Simulation summary

Crystal	Space group	Functional	Remark	Transverse speed of sound in a polycrystal [km/s]	Elastic Debye temperature [K]
CuAu2Ag6Sn3	C2/m	DFT-PBEsol	-	1.472	190.0
SnAuZrHf₅	Pmm2, no. 25	PET-OMat-S (machine-learned potential)	-	2.267	271.4
Sn₃Ir₃Ru₃In₂Mg	Imm2, no. 44	SevenNet-l3i5 (machine-learned potential)	-	1.137	150.5
Sn₂Ge₃Si₃	Pm, no. 6	DFT-PBEsol	-	3.044	347.0
Al₂GaIn₂N₅	I4̄m2, no. 119	DFT-PBEsol	-	3.802	544.4
IrTi	Cmmm, no. 65	DFT-PBEsol	-	2.425	332.4
Zn₄AuNi₃Sr₂	Amm2, no. 38	DFT-PBEsol	-	1.879	240.5
HgAgSr₂	Amm2, no. 38	DFT-HSE06	-	1.377	141.9
TlVF₃	Pm3̄m, no. 221	PBEsol+U	-	2.027	277.3
Al₂In₄As₃P₃	P3m1, no. 156	DFT-PBEsol	-	2.644	300.6
Al₃Co₃VNb₂Li₃	Imm2, no. 44	DFT-PBEsol	-	4.140	589.7
Al₄Pt₄V₃Ta	P4̄3m, no. 215	DFT-PBEsol	-	2.641	342.9
MgRuGa	Pmmm	HISS	-	3.145	400.0
Ni₃ZrSi₂	P6/mmm, no. 191	DFT-PBEsol	-	3.741	531.5
NaICl	P1, no. 1	HISS	-	1.049	109.0
Ta2Nb2Au	C2/m	MACE-MPA-0 (machine-learned potential)	-	1.958	250.4
Hg₂Cd₂SeS₂Te	Pm, no. 6	PET-MAD-S 1.6 (machine-learned potential)	-	1.456	159.4
Be4SO3	Cm	PET-OMAD-S (machine-learned potential)	-	6.108	983.0
SnZnCu₂Se₂S₂	Pmn2₁, no. 31	DFT-PBEsol	-	2.280	276.1
ZnHgCdSe₃	Cc, no. 9	Stillinger-Weber (force field)	-	1.969	220.9
NaKTeBr₂Cl₄	C2, no. 5	DFT-PBEsol	-	1.124	117.8
AlAsO₄	Cmmm, no. 65	DFT (LDA)	-	5.342	851.2
Ga₄P₂AsSb	P4̄m2, no. 115	DFT-PBEsol	-	2.958	345.3
Sc₂La₆SO	Fm3̄m, no. 225	DFT (LDA)	-	2.237	242.3
AgPtMg₂	Cmmm, no. 65	DFT-PBEsol	doubtful: it relaxed to a cell whose proportions differ from the given one's by over 8%	1.845	243.8
RhCu₃Sc₂Si₄	C222, no. 21	PET-OMat-S (machine-learned potential)	-	3.147	425.6
Ta₂ZnO₆	C2, no. 5	DFT-r2SCAN	-	2.705	388.1
Pt₃Cs₂Te₄	Fmmm, no. 69	DFT-PBEsol	-	0.964	100.3
Hg₂Mg₂S₂SeTe	Cm, no. 8	DFT-PBEsol	-	1.590	177.8
FeMn₂Ti₃	P4/mmm, no. 123	DFT-r2SCAN	doubtful	3.281	448.6
CdPb₃Se₄	C2/m, no. 12	DFT-PBEsol	-	1.710	190.3
Ba₂Se₂S	Cmc2₁, no. 36	DFT-PBEsol	-	1.886	201.1